DFT (PBEsol) gives GaBN2 [R3m] (remark: without LO-TO splitting) a highest optical phonon frequency at Γ of 1067 cm⁻¹.
MACE-MPA-0 (machine-learned potential) predicts that orthorhombic OsP₄ [C222₁, No. 20] (remark: without LO-TO splitting) has a highest optical phonon frequency at Γ of 480 cm⁻¹.
MACE-MPA-0 (machine-learned potential) predicts that monoclinic GeO₆SnSr₂ [C2/m, No. 12] (remark: without LO-TO splitting) has a highest optical phonon frequency at Γ of 723 cm⁻¹.
DFT (PBEsol) gives La2PdNiSn2 [P-6m2] (remark: without LO-TO splitting) a highest optical phonon frequency at Γ of 188 cm⁻¹.
rigid-ion Morse (force field) gives Ca3Al2O6 [I4/mmm] (remark: without LO-TO splitting) a highest optical phonon frequency at Γ of 786 cm⁻¹.
PET-MAD-S 1.6 (machine-learned potential) predicts that monoclinic InSbTe₂ [C2/m, No. 12] (remark: without LO-TO splitting) has a highest optical phonon frequency at Γ of 169 cm⁻¹.
DFT (PBEsol) gives Y4Ag2ZnGa [R-3m] (remark: without LO-TO splitting) a highest optical phonon frequency at Γ of 152 cm⁻¹.
MACE-MPA-0 (machine-learned potential) predicts that monoclinic GeO₂Se₂Sr₂ [C2/m, No. 12] (remark: without LO-TO splitting) has a highest optical phonon frequency at Γ of 628 cm⁻¹.
DFT (PBEsol) predicts that tetragonal AsGaIn₄Sb₄ [I4̄m2, No. 119] (remark: without LO-TO splitting) has a highest optical phonon frequency at Γ of 205 cm⁻¹.
PET-OMat-S (machine-learned potential) predicts that GdC2 [C2/m] (remark: without LO-TO splitting) has a highest optical phonon frequency at Γ of 1680 cm⁻¹.
MACE-MPA-0 (machine-learned potential) gives monoclinic H₈PbSr₂ [C2/m, No. 12] (remark: without LO-TO splitting) a highest optical phonon frequency at Γ of 1517 cm⁻¹.
SevenNet-l3i5 (machine-learned potential) gives rhombohedral GaMn₄Si₃ [R3, No. 146] (remark: without LO-TO splitting) a highest optical phonon frequency at Γ of 391 cm⁻¹.